{"formula": "MgZnPb4Sn4Te10", "sg": "Pm", "xc": "PBEsol", "formation energy from the elements [eV/atom]": -0.35}
{"formula": "Ca2ScPd3", "sg": "P4/mmm", "xc": "HSE06", "remark": "doubtful: it includes the strain energy of another functional's geometry", "formation energy from the elements [eV/atom]": -0.85}
{"formula": "Ti3GaC", "sg": "P4/mbm", "xc": "PET-OMAD-S (machine-learned potential)", "remark": "doubtful", "formation energy from the elements [eV/atom]": -0.69}
{"formula": "CsCdInP2", "sg": "C2/m", "xc": "r²SCAN+SOC", "formation energy from the elements [eV/atom]": -0.41}
{"formula": "Sr2Ag2NiO2Se2", "sg": "I4/mmm", "xc": "HSE06", "remark": "doubtful: it includes the strain energy of another functional's geometry", "formation energy from the elements [eV/atom]": -1.49}
{"formula": "Hf4RuZn3", "sg": "P4/mmm", "xc": "r2SCAN", "formation energy from the elements [eV/atom]": -0.38}
{"formula": "Au3Ag2In3", "sg": "P63/mcm", "xc": "HSE06", "remark": "doubtful: it includes the strain energy of another functional's geometry", "formation energy from the elements [eV/atom]": -0.17}
{"formula": "Zr3CAs", "sg": "Cmcm", "xc": "PBEsol", "formation energy from the elements [eV/atom]": -1.06}